First-principles data

[transition-state theory on r²SCAN+rVV10] B-doped silica glass with B/Si = 4/15 (simulated as Si30B8O72), reaction Si-O + HCl → Si-Cl + H-O of one molecule with one Si-O bond, single site chosen for low TS energy, bond length: 1.62 Å, attacked Si coordination: 4 O, leaving O coordination: 1 B + 1 Si, bond angle at that O: 136° (remark: not checked against measurements; the glass is a bond-switching model; rough, as the saddle's unstable mode wasn't resolved; no tunnelling or back reaction): pre-exponential factor including the ZPE term at 25 °C (log10 of the value in s⁻¹) = 10.4, log₁₀ of the elementary-step rate constant in s⁻¹ once the molecule has reached the bond, at 400 °C = 2.9, log10 per-bond rate (s⁻¹, equilibrated with 1 bar of gas, 400 °C) = -1.5, pre-exponential factor including the ZPE term at 400 °C (log10 of the value in s⁻¹) = 11.0, log₁₀ of the elementary-step rate constant in s⁻¹ once the molecule has reached the bond, at 900 °C = 6.5, log10 per-bond rate (s⁻¹, equilibrated with 1 bar of gas, 900 °C) = 1.4